Calculated properties

DFT (r2SCAN) gives orthorhombic Cu₂Hg₄S₅ (Amm2) a calculated least direct gap of 1.04 eV.

HSE06+D3 gives antifluorite K₂ReBr₆ a calculated least direct gap of 2.70 eV and a density of 4.63 g/cm³. In experiments on it, the density is 4.4 g/cm³ (J1_1 type, X-ray density).